Computed values

* β-Si3N4(0001) with 6.0 NH2 and 6.0 NH per nm², gain peak (mostly the scissor of NH2 bonded to Si) in the infrared difference spectrum (after less before, reacting groups only, field normal to the surface, 20 cm-1 line width) of the step N-H* + MoF6 → N-MoF5* + HF, 1.5 nm² cell: r2SCAN+rVV10 (remark: not checked against measurements; the product may have lower forms) IR band strength gained per cell, quoted for a single line with the same peak height 120 km/mol
* gaseous ReH2, name: rhenium dihydride: PBE0-D3(BJ)//ωB97X-D3(BJ) (remark: not checked against measurements) negative-ion vertical detachment energy 1.32 eV
* S at the Σ17 (410)[001] symmetric tilt grain boundary in fcc Cu, 1.26 solute atoms per nm²: DFT-r2SCAN (remark: this method missed its lab check) segregation energy at the most stable site, relative to the most stable site in bulk Cu (negative = bound) -1.04 eV
* β-phase Ga₂O₃(010) surface after hydroxylation, with areal densities of 5.8 nm⁻² for terminal OH and 5.8 nm⁻² for bridging OH, reaction O-H* + O-GaMe2* → (O)2GaMe* + CH4 (later ligand exchange; following O-H* + GaMe3 → O-GaMe2* + CH4; the grafted Ga is bonded to one O and one OH of the surface), surface cell area 1.37 nm²: rev-vdW-DF2//r2SCAN+rVV10 (remark: r2SCAN+rVV10 missed its lab check on barriers) activation energy barrier (E_a) 0.77 eV, reverse barrier from the adsorbed products 1.27 eV
* La–Ti co-doped polar o-phase ZrO₂ (Pca2_1) with La on 12.5% and Ti on 6.25% of cation sites, compensated by vacancies on 3.12% of O sites, fully relaxed (zero stress), one Zr₂₆La₄Ti₂O₆₂ SQS realization, single ferroelectric domain, Voigt axes 1 ∥ long lattice vector and 3 ∥ P counted from fluorite: r2SCAN+rVV10 (remark: not checked against measurements; the polar phase is strongly distorted) piezoelectric strain coefficient d31 12.1 pm/V, piezoelectric strain coefficient d32 -7.1 pm/V, piezoelectric strain coefficient d15 13.7 pm/V, piezoelectric strain coefficient d24 33.0 pm/V
* Cu(111)/double-layer graphene coincidence interface containing Zr, area per solute 0.66 nm², commensurate at 12:13 surface cells, twist angle of 16.1°, in-plane strains of -1.5% and -1.5% in the graphene: r2SCAN+rVV10 (remark: not checked against measurements; an idealized interface, with no sites tried inside the graphene) min E_seg vs. substitutional solute in bulk Cu (E_seg < 0: segregation favored) -1.14 eV
* Al₃Sc in Pm-3m, substitutional Al on the Sc site at a superlattice intrinsic stacking fault on the (111) plane, displacement vector 1/3[-1-12]: DFT-r2SCAN (remark: not checked against measurements) E_seg at the site nearest the fault plane, negative for binding -0.398 eV, change in fault energy per 1% of sites, estimated for a dilute random solid solution -7.2 mJ/m²
* shorted capacitor of monoclinic (P21/c) HfO2 (001) between Ti-ended TiN(111) electrodes, 8 cation planes thick, clamped to the polar phase's lattice, twofold axis a along the polar phase's long axis, rock-salt TiN strained to fit the film, abrupt single-domain model: RPBE on r2SCAN+rVV10 geometries (remark: the same calculation in HSE06 missed its lab check) mean electron SBH of the two contacts 0.51 eV, mean Schottky barrier for holes at the two interfaces 3.67 eV
* a-In-Zn-O (cation ratio In:Zn = 1:2), metal atom (of those within 4 Å) whose 1s level changes most at interstitial H (charge +1): HSE06 ΔSCF on r2SCAN geometries (remark: not checked against measurements; a learned potential made the glass; some sites aren't minima in HSE06; some sites include a lasting rearrangement of the glass) intersite spread in the chemical shift of the Zn 2p photoelectron binding energy (1σ, restricted to the 4 sites where that atom is Zn) 0.28 eV
* bare θ-TaN(0001), ending in Ta, surface Ta atom (bonded to 6 N; 2.9 Å below the surface's top heavy atom; one of 12 alike): r2SCAN+rVV10 minimum Ta–N bond length 2.20 angstrom, largest bonded Ta–N distance 2.23 angstrom
* a-In-Zn-O (cation ratio In:Zn = 1:5), In atom (neighbours O at 2.13, 2.13, 2.15, 2.17 and 2.18 Å; nearest metal Zn at 2.97 Å; 5.35 Å from the defect) at an O vacancy (charge +1; the missing O was bonded to 4 Zn; nearest metals Zn at 1.9 Å, Zn at 1.9 Å, Zn at 2.0 Å, Zn at 2.1 Å and Zn at 3.5 Å): HSE06 on r2SCAN geometries (remark: a learned potential made the glass; it may ionize in a larger cell; this form is never the stable one in HSE06) spin-up minus spin-down s-electron count in the atomic PAW sphere 0.002 electrons, p-orbital spin population in the atom's PAW sphere 0.000 electrons, d-orbital spin population in the atom's PAW sphere 0.000 electrons
* Si₀.₅Ge₀.₅(100)-(2×1):H (1 H per dimer atom), reaction Ge-H* + GeH4 → Ge-GeH3* + H2, 10 Pa gas pressure, 1.22 nm² cell: transition-state theory on r2SCAN+rVV10 (remark: this method missed its lab check on sticking probabilities; one random arrangement of the alloy) Arrhenius activation energy for reaction from the adsorbed state (250 °C) 2.02 eV, log10 of the prefactor of the reaction from the adsorbed state in s⁻¹ at 250 °C 12.2, log10 of the rate constant from the adsorbed state in s⁻¹ at 250 °C -7.2, common logarithm of the rate coefficient for the reverse process (per second) at 250 °C -13.6, log10 of the reaction probability at 250 °C -20.3
* AlN in P6₃mc, Al PKA, WZ, PKA coordinated by 4 N, 192 atoms, 0 K, [0.91 -0.22 -0.69 -1] recoil, 48° to a PKA→bonded neighbor vector, impact parameter b = 0.9 Å for N 4.3 Å downrange, single run, E_PKA = 42.8 eV: RPBE on r2SCAN geometries (remark: not checked against measurements) maximum potential energy along the trajectory relative to the perfect crystal 30.93 eV
* O vacancy in a-In₂O₃, mean of the samples: DD-PBE0 + transition-state theory with r2SCAN prefactors (remark: a learned potential made the glass; not checked against measurements) activation energy for defect diffusion (charge +2, 100–400 °C) 1.13 eV
* CoCp adsorbed on Co/Si-terminated CoSi(100) precovered with 13.7 Si per nm², 1.17 nm² cell: rev-vdW-DF2 (remark: this method missed its lab check on clean surfaces) formation energy relative to Co(s), CH₄(g) and H₂(g) 4.38 eV, shift in adsorption energy vs. the clean surface (positive if weaker) 0.11 eV
* amorphous SiO2 with 4.1 OH per nm², reaction O-H* + SiMe3Cl → O-SiMe3* + HCl (first ligand exchange), 1.45 nm² cell: transition-state theory on HSE06-D3(BJ)//r2SCAN+rVV10 (remark: r2SCAN+rVV10 missed its lab check on barriers; one patch of a glass that a learned potential made; the reference surface relaxed to a lower form) log10 of the number of barrier crossings per second per free site from the gas at 1 Torr, 200 °C -5.6, log10 of the number of barrier crossings per second per free site from the gas at 1 Torr, 300 °C -4.6, log10 of the number of barrier crossings per second per free site from the gas at 1 Torr, 400 °C -3.9, log10 of the rate constant in s⁻¹ from the adsorbed state at 100 °C -7.9, log10 of the rate constant in s⁻¹ from the adsorbed state at 200 °C -3.8, log10 of the rate constant in s⁻¹ from the adsorbed state at 300 °C -1.2